Computed values

AlH(CH3)2 adsorbed on Al-terminated RuAl(100) precovered with 2.5 (EtCp) per nm², 1.61 nm² cell by RPBE//rev-vdW-DF2 (remark: the same calculation in rev-vdW-DF2 missed its lab check on clean surfaces; the layer rearranges into a higher form than its reference, and a lower one may exist; the search may have missed a lower arrangement of the layer) -> adsorption energy (negative if bound) 0.20 eV
EtOH adsorbed on bare amorphous Al2O3, coverage 0.90 per nm², intact by r2SCAN+rVV10 (remark: not checked against measurements; one small patch, and a learned potential made the glass; at best metastable, as a reacted form is lower in r2SCAN+rVV10) -> adsorption energy (negative if bound) -1.58 eV
hexafluorobutadiene adsorbed on fluorinated rutile TiO2(110), with 5.2 terminal F and 5.2 bridging F per nm², associative (non-dissociative) adsorption at 0.87 nm⁻² by rev-vdW-DF2//r2SCAN+rVV10 (remark: not checked against measurements; the gap nearly closes, so it's sensitive to the cell and method; depends on the slab's thickness; the surface is metastable, as it has a lower form) -> adsorption energy (negative if bound) -0.39 eV
O2(ads) on Rh(100) by r2SCAN+rVV10//rev-vdW-DF2 (remark: the same calculation in rev-vdW-DF2 missed its lab check) -> adsorption energy (negative if bound) -1.91 eV, formation energy (against H2O(g) and H2(g)) 3.06 eV
Si2H6 adsorbed on Si-terminated PtSi(011) (axes b < a < c) precovered with 3.8 CH2CHCH2 per nm², supercell area of 1.58 nm² by RPBE//rev-vdW-DF2 (remark: the same calculation in rev-vdW-DF2 missed its lab check on clean surfaces) -> adsorption energy (negative if bound) 0.30 eV, change in adsorption energy from the clean surface (positive if weaker) 0.08 eV
NH2 on Si-H- and NH-terminated β-Si3N4(0001) (6.0 and 6.0 per nm², respectively), associative (non-dissociative) adsorption at 0.67 nm⁻² by ωB97M-V//r2SCAN+rVV10 (remark: not checked against measurements; at best metastable, as a reacted form is lower in r2SCAN+rVV10) -> adsorption energy (negative if bound) -0.31 eV
hexafluorobutadiene adsorbed on bare hexagonal La2O3(0001), coverage 0.83 per nm², intact by RPBE-D3//r2SCAN+rVV10 (remark: not checked against measurements; at best metastable, as a reacted form is lower in r2SCAN+rVV10) -> adsorption energy (negative if bound) -1.10 eV
adsorbed Cl atom on the Si-terminated TaSi2(10-12) surface precovered with 7.9 CH3/nm², supercell area of 1.53 nm² by RPBE//rev-vdW-DF2 (remark: the same calculation in rev-vdW-DF2 missed its lab check on clean surfaces; the surface itself rearranges; the layer has a lower arrangement that the search missed) -> adsorption energy (negative if bound) -2.90 eV, change in adsorption energy from the clean surface (positive if weaker) 0.21 eV